* C4H6MnO6 [P2_12_12_1]: r2SCAN+U+rVV10 theoretical smallest direct gap 4.12 eV
* Ag8Te (silver telluride) [I4/mmm]: r2SCAN Drude plasma frequency 4.68 eV, root mean square (RMS) electron velocity on the Fermi surface 7.58 ×10⁵ m/s, product of resistivity and mean free path 17.9 ×10⁻¹⁶ Ω m², minimum unscreened plasma frequency 4.56 eV, maximum plasma energy ħω_p 4.74 eV, resistivity scaling figure of merit ρλ for the best axis 17.8 ×10⁻¹⁶ Ω m²
* Y3IrAl3Ge2 [P-62m]: r2SCAN average interband ε₂ between 800 and 2500 nm 10
* Fe5PdPt6 [Cmmm]: r2SCAN net magnetic moment μ 1.6 Bohr magnetons per atom
* KNa2CuH4 (potassium sodium copper hydride) [I-4]: r2SCAN E_hull 89 meV/atom, E_coh 2.18 eV per atom, theoretical density 2.08 g/cm^3
* Zr5Si2Sb2 [Cmce], 121Sb Mössbauer effect: r2SCAN isomer shift (IS) at the Sb site relative to InSb 1.52 mm/s, Sb Mössbauer quadrupole coupling constant e²qQ -3.19 mm/s, EFG tensor eigenvalue Vzz for Sb 7.27 ×10²¹ V/m², (Vxx − Vyy)/Vzz at the Sb site 0.54
* NaHSeO4 (sodium biselenate) [P2_1/c]: r2SCAN H quadrupolar coupling magnitude 0.193 MHz, H NQR frequency ν_NQR (highest line) 0.153 MHz, EFG tensor eigenvalue Vzz for Se 10.7 ×10²¹ V/m², (Vxx − Vyy)/Vzz at the Se site 0.21
* BaZn2AlSi (barium zinc aluminum silicide) [Imm2]: r2SCAN average QTAIM atomic volume of Ba 25.2 Å³, average QTAIM atomic volume of Zn 19.5 Å³, average QTAIM atomic volume of Al 14.2 Å³, average QTAIM atomic volume of Si 27.9 Å³